Computed values

Crystal  Symmetry  System  Theory  Remark  Result
tetragonal AlI₄LiNa₂  I4/mmm  -  HSE06  -  computed band-gap energy 1.68 eV
rhombohedral C₇Si₉  R3m  -  PBEsol  -  cell volume per atom 11.0 A^3/atom
tetragonal CsRb₂Se₄Ta  I4̄2m  -  HSE06  -  computed band-gap energy 2.94 eV
trigonal C₂NbW  P31m  -  r²SCAN  -  ρ_calc 10.73 g/cm³; mean nearest-neighbour distance 2.095 Å; a-axis length 5.254 Å; c lattice constant 5.842 Å; average Nb-site bond length (first coordination sphere) 2.196 Å
orthorhombic Co₆Sn₃TiV₂  Immm  at 16 GPa  LDA  -  D(E) averaged from about 0.4 eV below to about 0.4 eV above EF 1.133 states/eV per atom; spin polarization near the Fermi level 0.80 %; largest local magnetic moment (spin contribution) 0.798 μB
trigonal BaBiMg₂Sb  P3m1  -  r²SCAN  -  cell volume per atom 33.3 A^3/atom
tetragonal AlCuLaSi₂  I4̄m2  -  HSE06  -  computed band-gap energy 0.00 eV
trigonal ordered BeCd₀.₂₅Zn₀.₇₅Se₂  P3m1  -  r²SCAN  -  electron effective mass m* 0.20 m₀
rhombohedral GaLaPdSn  R3m  on the lattice of LaPdGaAl  HSE06  -  D(E) averaged from about 0.2 eV below to about 0.2 eV above EF 0.390 states/eV per atom; average vF 6.753 10⁵ m/s
tetragonal BGe₂LaRu₂  P4/mmm  -  PET-OMAD-S (machine-learned potential)  -  compression modulus 145 GPa
cubic AlPtRuTi  F4̄3m  -  r²SCAN  -  D(E) averaged from about 0.2 eV below to about 0.2 eV above EF 0.892 states/eV per atom; average vF 2.609 10⁵ m/s
AlB2-type B₂Zr  -  -0.8% uniaxial strain along [1-100]  r²SCAN  -  D(E) averaged from about 0.2 eV below to about 0.2 eV above EF 0.096 states/eV per atom; strain energy 1.123 meV atom⁻¹; uniaxial stress (+ tensile, − compressive) -4.463 GPa
LaFBr2  P63/mmc  -  HSE06+D3  -  cell volume per atom 27.4 A^3/atom
tetragonal CuPtW₂  P4/mmm  -  LDA  -  formation energy per atom 0.07 eV/atom
rhombohedral RbRhTe₂  R3̄m  -  PBEsol  without LO-TO splitting  highest phonon wavenumber at q = 0 (without LO–TO splitting) 198 cm^-1
orthorhombic GeLaZn  Imma  -  MACE-MPA-0 (machine-learned potential)  -  frequency of the lowest Γ-point optical mode (negative values denote imaginary frequencies) 33.54 cm^-1
monoclinic AlAsGa₃N₃  Pm  -  LDA  -  formation energy per atom -0.61 eV/atom
rhombohedral AlBP₂  R3m  at 4 GPa  WC  -  cell volume per atom 15.3 A^3/atom
monoclinic ordered InTe₀.₂₅S₀.₇₅  Pm  -  AM05  doubtful: it includes the strain energy of another functional's geometry  formation energy per atom -0.39 eV/atom
monoclinic ordered Hf₀.₅Zr₀.₅S₂  P2/m  -2% uniaxial strain along [010]  SevenNet-0+D3(BJ) (machine-learned potential)  without LO-TO splitting  highest phonon wavenumber at q = 0 (without LO–TO splitting) 340 cm^-1
orthorhombic ordered MgNi₂As₀.₅P₁.₅  Amm2  -  rev-vdW-DF2  -  D(E) averaged from about 0.2 eV below to about 0.2 eV above EF 0.439 states/eV per atom
tetragonal O₂Ru  P4₂/mnm  +1.8% shear strain between [110] and [001]  r²SCAN  doubtful: the average over energy may be far from the value at the Fermi level itself, and can even change the other way  D(E) averaged from about 0.2 eV below to about 0.2 eV above EF 0.510 states/eV per atom
trigonal BeTe₆Zn₅  P3m1  -  r²SCAN  without LO-TO splitting  highest phonon wavenumber at q = 0 (without LO–TO splitting) 459 cm^-1
tetragonal Cu₂PS₄  I4̄2m  +1.2% biaxial strain in the (001) plane  PBEsol  without LO-TO splitting  highest phonon wavenumber at q = 0 (without LO–TO splitting) 508 cm^-1